Computed values

r²SCAN run on single Y impurity in organosilicate low-k glass (SiCOH) with one methyl group for each three Si, charge state +1, averaged over cells (remark: the glass is a bond-switching model) finished: Bader charge of yttrium (Y) at the beginning of the diffusion hop = 2.25 e, total magnetic moment in the initial state of migration = 0.0 μB, shortest interatomic distance to Y in the initial state of migration = 2.06 angstrom, strain energy of the amorphous host at the initial state of the hop = 8.74 eV
HSE06-D3(BJ)//r²SCAN+rVV10 with a ωB97M-V cluster correction run on (101) face of α-cristobalite (SiO2) bearing 4.9 single silanols (≡Si–OH) per square nanometre, reaction O-Si(SiCl3)Cl2* + H2O2 → O-Si(SiCl3)Cl(OOH)* + HCl (co-reactant's ligand exchange; following O-H* + Si2Cl6 → O-Si(SiCl3)Cl2* + HCl; the grafted Si is bonded to one O of the surface; SiCl3 = trichlorosilyl), 1.63 nm² supercell (remark: not checked against measurements) finished: adsorption energy prior to reaction (negative values indicate binding) = -0.61 eV, ΔE from infinitely separated reactants to infinitely separated products = -0.05 eV, net energy change for adsorption plus surface reaction, starting from separated reactants and excluding product desorption = -0.39 eV, gaseous product desorption energy = 0.34 eV
optB88-vdW//rev-vdW-DF2 run on reaction NiCl2* + Al* → AlCl* + NiCl* on Al-terminated Ni2Al3(10-11) (remark: this method puts whole depositions too far uphill) finished: energy change of the surface reaction, each species adsorbed on its own = 0.07 eV
detailed balance with unit sticking on rev-vdW-DF2 run on adsorbed SiClI3 on the Mo–Si-terminated t-MoSi2(110) surface (t = tetragonal) (remark: this method missed its lab check on binding energies) finished: log10 k_des (s⁻¹) at 200 °C = -15.4, log10 k_des (s⁻¹) at 300 °C = -9.7, log10 k_des (s⁻¹) at 400 °C = -5.8
TASK on r²SCAN geometries run on InGaZnO4:Mn (R3m, 11.1% substitution on the Ga site, [Mn] = 1.4×10²¹ cm⁻³), Ga and Zn on separate crystal planes, periodically arranged neutral dopants, cell fixed to the undoped r2SCAN one, spin-orbit interaction omitted (remark: not checked against measurements) finished: average energy of the majority-spin Mn d states in the valence band relative to the VB edge = -0.090 eV, bottom of the majority-spin Mn d level in the valence band (above the valence band edge) = -0.20 eV, E_top of the majority-spin Mn d valence-band level, E − E_VBM = 0.00 eV, filling of the majority-spin Mn d level in the valence band = 100 %, share on Mn of the majority-spin Mn d level in the valence band = 34 %
r²SCAN+rVV10 run on (110) face of GaAs with no preadsorbed species, etch step *Ga + *AsH2 + HBr(g) → *Ga-Br + AsH3(g) (HBr turning AsH2 into AsH3; once the site has reacted with 2 HBr), 1.35 nm² surface cell (remark: charges from the smooth valence density) finished: Bader charge of the reacting As atom at the transition state = 0.33 e, Bader charge of the reacting Br atom at the transition state = -0.38 e, Bader charge of the reacting H atom at the transition state = 0.20 e
LAK on r²SCAN geometries run on amorphous gallium-zinc oxide (5:1 Ga:Zn), Zn atom (neighbours O at 1.98, 2.02, 2.16 and 2.18 Å; H at 1.68 Å; nearest metal Ga at 2.75 Å; 1.68 Å from the defect) at interstitial H (charge -1; as H on metal; nearest metals Zn at 1.7 Å, Ga at 1.7 Å, Zn at 2.8 Å, Ga at 3.1 Å and Ga at 3.1 Å) (remark: such values missed their lab check; a learned potential made the glass; usually not the lowest form at this charge) finished: C_Q(⁶⁷Zn) = 20.6 MHz, EFG asymmetry parameter η = 0.34
r²SCAN+rVV10 run on amorphous Si3N4 surface with 4.3 F/nm² and 4.3 NH/nm², etch step (*N)3SiF + Cl(g) → (*N)2SiClF + *N• (Cl• breaking the Si-N back bond, from the Si side), reacting Si (initial bonds F 1.58, N 1.73, N 1.77, N 1.80 Å, 1.80 Å bond broken), 1.16 nm² cell area (remark: not checked against measurements; its edge-sharing tetrahedra may be unusually reactive; one patch of a glass that a learned potential made; one site of one small amorphous model; the surface is metastable, as it has a lower form; without the halogen atom's spin-orbit coupling) finished: ΔE (separated reactants → product) = -1.41 eV